Rb4GeS4 (P42/nmc) by r2SCAN+rVV10 -> effective hole mass parallel to the ab plane 7.1 mₑ, hole effective mass along [001] 13 mₑ
Y2Pd2In (C2/c) by r2SCAN -> minimum Pd–Pd interatomic distance 2.64 angstrom, NN Pd–In separation 2.77 angstrom, NN Y–Pd separation 2.90 angstrom
Ce2Te4O11 (C2/c) by r2SCAN+U -> abs(m_spin) on Ce (SOC) 0.93 Bohr magnetons, net spin magnetisation including spin-orbit coupling 1.98 μB per formula unit
RbAsH2 (Pmmn) by HSE06 -> calculated E_gap 2.4 eV
Pt12AgZn3 (P4/mmm) by r2SCAN -> unscreened intraband plasma energy 5.33 eV, lowest principal unscreened plasma frequency 5.22 eV, LSPR quality factor −ε′/ε″ (λ = 633 nm) 0.59, solar absorptance of an opaque sample 28 %, visible light transmittance of a 10 nm film 20 %, width of the hyperbolic region 0.00 eV
Pb2O(SeO4) (C2/m) by r2SCAN -> Se-site Vzz -0.84 ×10²¹ V/m², EFG asymmetry (Se) 0.61
frolovite (calcium tetrahydroxyborate) by r2SCAN+rVV10 -> electron effective mass at 8° from [1−1−1] 0.51 mₑ, electron effective mass at 9° from [01−1] 0.53 mₑ, electron effective mass at 7° from the a axis 0.57 mₑ
AuPF6 (Fm-3m) by r2SCAN shifted to the HSE06 gap -> lowest photon energy with direct absorption coefficient α_dir ≥ 10 μm⁻¹ 7.41 eV, α_dir(589 nm) 0.00 per μm, η_max of an ideal 0.5 μm thick solar cell (direct transitions only) 0.3 %
Sr2Pd3P3 (Immm) by r2SCAN -> avg. Bader vol. (Sr) 17.3 Å³, avg. Bader vol. (Pd) 19.7 Å³, avg. Bader vol. (P) 19.8 Å³
Fe (elemental iron) (Fd-3m) by r2SCAN -> iron 3d density of states at the Fermi energy per eV per iron atom 0.13
Ca2Ir3 (Immm) by r2SCAN -> mean atomic volume 21 Å³/atom
CaMgZnF6 (P-31c) by r2SCAN -> F-site Vzz -4.80 ×10²¹ V/m², EFG asymmetry (F) 0.74
C26H24Br2CoN4O8 (P-1) by r2SCAN+rVV10 -> opposite-spin valence band edge below the VBM 0.21 eV, opposite-spin CBM relative to the overall CBM 0.01 eV
BaAg2SiTe4 (I222) by r2SCAN+rVV10 -> C44 9.5 GPa, C55 14.7 GPa, C66 20.1 GPa
CrRuIr2 (P4/mmm) by r2SCAN -> magnetization M 0.2 μB per atom
Mn3Si2Te6 (manganese silicon telluride) (P-31c) by r2SCAN+rVV10 -> formation enthalpy -0.3 eV/atom
Sr3SiO (Pnma) by r2SCAN+rVV10 -> shear modulus μ 37.2 GPa, E 90.1 GPa, Poisson ratio (ν) 0.21, volumetric mass density 4.03 g/cm^3, bulk modulus under hydrostatic loading 51.8 GPa, universal anisotropy index A^U 0.03
SrFeF5 (Immm) by r2SCAN+U -> number of 3d electrons per iron atom in filled states 5.5, centre of gravity of the occupied Fe 3d states with respect to the top of the valence band -5.15 eV, number of 2p electrons per fluorine atom in filled states 5.7, centre of gravity of the occupied F 2p states with respect to the top of the valence band -2.16 eV
Li2MnNpCl8 (P2/m) by r2SCAN+U -> centre of gravity of the occupied Cl 3p states with respect to the top of the valence band -2.17 eV
Mg6RhAu2 (P-3m1) by r2SCAN -> average Bader charge of Mg 1.47 e, average Bader charge of Rh -2.02 e, average Bader charge of Au -3.39 e
Y2Mg3Zn2 (C2/m) by r2SCAN -> minimum Zn–Zn interatomic distance 2.53 angstrom, NN Mg–Zn separation 2.77 angstrom, NN Y–Zn separation 3.01 angstrom
C14H12N2O (P-1) by r2SCAN+SOC -> valence-band spin-splitting energy 0.00 meV, spin-splitting coefficient αVB 0.00 eV Å, magnitude of the conduction-band spin splitting 0.00 meV, coefficient α of the linear-in-k spin splitting in the conduction band 0.00 eV Å
HfCoC (P-62m) by r2SCAN -> number of 5d electrons per hafnium atom in filled states 3.1, centre of gravity of the occupied Hf 5d states with respect to the Fermi energy -3.98 eV, number of 3d electrons per cobalt atom in filled states 7.7, centre of gravity of the occupied Co 3d states with respect to the Fermi energy -2.61 eV, number of 2p electrons per carbon atom in filled states 3.4, centre of gravity of the occupied C 2p states with respect to the Fermi energy -4.55 eV
Ni5Zn2Si (I4/mmm) by r2SCAN -> Zn-site Vzz -1.57 ×10²¹ V/m², EFG asymmetry (Zn) 0.00, magnitude of the Zn quadrupole coupling constant 4.64 MHz, frequency of the uppermost Zn NQR line 1.39 MHz, Si-site Vzz -0.20 ×10²¹ V/m², EFG asymmetry (Si) 0.00